{"formula": "gas-phase ion-pair formation e⁻ + Se(OH)(OEt) → Se(OEt)⁺ + OH⁻ + e⁻", "xc": "B2GP-PLYP-D3(BJ)//ωB97X-D3(BJ)", "remark": "not checked against measurements", "E_th (thermochemical, 0 K) [eV]": 9.54}
{"formula": "a-Si3N4 slab terminated by NH2 (4.3 nm⁻²) and NH (4.3 nm⁻²)", "case": "reaction N-H* + Hf(NMe2)4 → N-Hf(NMe2)3* + HNMe2 (Hf(NMe2)4 = tetrakis(dimethylamido)hafnium) at a full inhibitor layer of 1,2,4-triazole (bound by triazole + NH2* → C2H2N3* + NH3; 3.4 per nm²), surface cell area 1.16 nm², p = 10 Pa", "xc": "transition-state theory on optB88-vdW//r²SCAN+rVV10", "remark": "not checked against measurements; its edge-sharing tetrahedra may be unusually reactive; no saddle was found; one patch of a glass that a learned potential made; the products lie above the transition state; the slab has a lower form; with estimated vibrations", "log10(r_net / s⁻¹) per site at 150 °C, competing reactions neglected": -8.3, "log10(r_net / s⁻¹) per site at 250 °C, competing reactions neglected": -7.9, "log10(r_net / s⁻¹) per site at 350 °C, competing reactions neglected": -7.7}
{"formula": "inward diffusion of B at the Pt(111) surface", "case": "2.1 B atoms/nm², from its most stable site up to 2.15 Å deep to that 2.15 to 4.3 Å deep", "xc": "BEEF-vdW + harmonic transition-state theory on rescaled rev-vdW-DF2 geometries and vibrations", "remark": "not checked against measurements", "log10 k (k in s⁻¹) at 200 °C": -7.1, "log10 k (k in s⁻¹) at 300 °C": -3.6, "log10 k (k in s⁻¹) at 400 °C": -1.1}
{"formula": "amorphous InGaZnO4 of low density (5.53 g/cm³)", "case": "Zn atom (bonded to 4 O at 1.92 to 2.19 Å), defect-free, quenched sample 8", "xc": "HSE06 on r²SCAN geometries", "remark": "such values missed their lab check; a learned potential made the glass", "⁶⁷Zn NMR quadrupolar coupling parameter C_Q [MHz]": 45.5}
{"formula": "cubic ZnSe (zinc selenide)", "sg": "No. 216", "case": "screw-oriented perfect dislocation, Burgers vector b = 1/2⟨110⟩, ξ = ⟨110⟩, lowest-energy core configuration among those tried, dipole supercell, d_core–core = 20 Å", "xc": "DFT-r2SCAN", "remark": "not checked against measurements", "shortest Zn-Se bond length at the dislocation core [Å]": 2.31, "upper limit of the zinc–selenium bond lengths at the core [Å]": 2.59}
{"formula": "*Mo(CH2CHCHCH2)2 → *Mo(CH2CHCHCH2)(CH2CHCCH2) + *H over Mo(110)", "xc": "optB88-vdW//rev-vdW-DF2", "remark": "the same calculation in rev-vdW-DF2 missed its lab check; the barrier may be far too high, as the path may not begin at the reactant's lowest pose", "activation energy (E_a) relative to the adsorbed reactant state [eV]": 1.06}
{"formula": "reaction [Cu(H2O)4]⁺ + C5H7NO4²⁻ ⇌ [Cu(C5H7NO4)(H2O)]⁻ + 3 H2O in aqueous solution", "case": "ligand, in any protonation state: L-glutamate", "xc": "PBE0-D3(BJ)/SMD//B3LYP-D4 with 12 explicit outer waters", "remark": "the same calculation in ωB97M-V/SMD missed its lab check; the method's mean absolute error on like measurements is 2.2 log units", "log10 of the complex formation constant at 25 °C": 9.4}
{"formula": "the aqueous cleavage of the Ga-O bond of Ga(OH)2(H2O)-OZn(OH)(H2O)2 (a cluster model of an oxide of In, Ga, Zn or Sn, such as IGZO or ITO) by HF with H3O⁺", "case": "3 further explicit waters, etchant at 1 mol/L, its parts already together, a path on which the metal first binds the new group", "xc": "ωB97M-V/SMD//B3LYP-D4", "remark": "this method missed its lab check; the metal has fewer neighbors than in many solids, so may react far more easily than its film; the metal may hold too few waters; ωB97M-V's barriers on metals are below measured ones; forms with a further bridge, which can be much lower, were left out", "ΔG‡(25 °C, largest rise from reactants or any earlier minimum) [kJ mol⁻¹]": 68.6, "log10 of the pseudo-first-order Eyring rate constant per bond in s⁻¹ at 25 °C and 1 mol/L preassociated etchant": 0.8}
{"formula": "otherwise clean GaN(10-10), strained by −3.0% in its plane", "case": "reaction CH3* + H* → CH4(g) (recombinative desorption) at two bonded surface atoms (Ga-CH3 and N-H), 1.24 nm² cell", "xc": "rev-vdW-DF2//r²SCAN+rVV10", "remark": "r2SCAN+rVV10 missed its lab check on barriers", "forward activation energy [eV]": 2.41, "E_b,rev referenced to the adsorbed products [eV]": 1.04}
{"formula": "amorphous gallium zinc oxide (Ga:Zn = 1:1 in atomic ratio) with interstitial oxygen", "case": "at a site where it rests at charge 0 as a peroxide ion, with O bonded to Zn at 1.99 Å, Ga at 2.01 Å, and O bonded to Ga at 1.89 Å, Fermi level at the conduction band minimum, against ½O2", "xc": "DFT-r2SCAN", "remark": "a learned potential made the glass; not checked against measurements, and a related check on crystals missed; a single hole may be bound too weakly; one site in one model; includes a lasting rearrangement of the glass", "E_f (q = -1) [eV]": -0.23}
{"formula": "S on O's site near the interface of amorphous Al2O3 on monolayer MoS2", "case": "1.0 Å into the amorphous Al2O3 from interface 1, at a site bonded to 3 Al", "xc": "HSE06+D3(BJ)", "remark": "one site in one model; a metastable level; includes a wider rearrangement of the stack; not converged with the cell's size; this method missed its lab check; includes rebonding", "vertical level above valence band of monolayer MoS2 (charge +1 to 0) [eV]": 1.29, "E(q = 0, geometry of q = +1) − E(q = 0, relaxed geometry) [eV]": 0.81, "1D configuration coordinate offset ΔQ, charge states +1/0 [amu^½ Å]": 76.2}
{"formula": "amorphous In-Ga-Zn oxide (In:Ga:Zn = 2:1:1)", "case": "Ga atom (bonded to 4 O; to 5 O without the defect; 2.44 Å from the defect) at an O vacancy (charge 0; the missing O was bonded to 2 In, 1 Ga and 1 Zn; nearest metals Zn at 1.4 Å, In at 2.3 Å, In at 2.4 Å, Ga at 2.4 Å and Zn at 3.5 Å)", "xc": "DFT-r2SCAN", "remark": "such values missed their lab check; a learned potential made the glass; it may ionize in a larger cell", "⁷¹Ga quadrupolar coupling constant C_Q [MHz]": 21.4, "asymmetry parameter η of the electric field gradient tensor": 0.32}